compound & symmetry & functional & result \\
\hline
C$_9$H$_7$BrO$_2$ & P1, #1 & r2SCAN+rVV10 & calculated E$_g$ (direct) 2.61 eV \\
Bi1 Cl2 Se1 Tl1 & Cmcm, #63 & r2SCAN+rVV10 & calculated E$_g$ (direct) 0.84 eV; calculated fundamental gap including spin–orbit effects 0.00 eV \\
C$_4$H$_4$BrCuO$_4$PS & P2$_1$/c, #14 & hybrid DFT (HSE06) & calculated E$_g$ (direct) 3.30 eV \\
F5 K1 Nb1 O1 Rb2 & I4mm, #107 & hybrid DFT (HSE06) & calculated E$_g$ (direct) 2.99 eV \\
CaPbF$_6$ (calcium hexafluoroplumbate) & Fm-3m, #225 & GW (G₀W₀@r2SCAN) & calculated E$_g$ (direct) 8.39 eV; quasiparticle weight at the valence band maximum 0.77; spectral weight of the quasiparticle peak at the CBM 0.85; calculated fundamental gap including spin–orbit effects 8.41 eV; calculated direct gap E$_g$,dir with spin-orbit coupling included 8.41 eV \\
Cl7 Cs3 Hg2 & I4/mmm, #139 & hybrid DFT (HSE06) & calculated E$_g$ (direct) 2.88 eV; calculated fundamental gap including spin–orbit effects 1.49 eV; calculated direct gap E$_g$,dir with spin-orbit coupling included 2.81 eV \\
PuHCl2 & R3m & hybrid DFT (HSE06) & calculated E$_g$ (direct) 3.14 eV \\
Sr3EuRhO6 & R-3c & hybrid DFT (HSE06) & calculated E$_g$ (direct) 2.37 eV \\
Eu1 Na1 O12 P4 & P2$_1$/c, #14 & hybrid DFT (HSE06) & calculated E$_g$ (direct) 3.60 eV \\
BaZrSe2S & P4/mmm & hybrid DFT (HSE06) & calculated E$_g$ (direct) 1.23 eV; calculated fundamental gap including spin–orbit effects 0.72 eV; calculated direct gap E$_g$,dir with spin-orbit coupling included 1.07 eV \\
Rb3ZnMn2F9 & P-3m1 & hybrid DFT (HSE06) & calculated E$_g$ (direct) 5.23 eV \\
Ce1 Rb2 S4 Sr1 & P2/m, #10 & r2SCAN+rVV10 & calculated E$_g$ (direct) 1.15 eV \\